Computed values

Mg2Ga5Al2 [P-1]
functional: r²SCAN
remark: metallic, and in good metals electrons carry most of the heat
B/G ratio: 2.47
longitudinal sound velocity: 4.42 km s⁻¹
sound velocity v$_{T}$ (shear mode): 2.27 km s⁻¹
mean sound velocity v$_{m}$: 2.54 km s⁻¹
Θ$_{D}$: 285 K
minimum lattice thermal conductivity: 0.71 W m⁻¹ K⁻¹

CH$_{7}$N$_{7}$O$_{4}$ [P-1]
functional: r²SCAN+rVV10
B/G ratio: 3.30
longitudinal sound velocity: 3.95 km s⁻¹
sound velocity v$_{T}$ (shear mode): 1.83 km s⁻¹
mean sound velocity v$_{m}$: 2.06 km s⁻¹
Θ$_{D}$: 297 K
minimum lattice thermal conductivity: 0.99 W m⁻¹ K⁻¹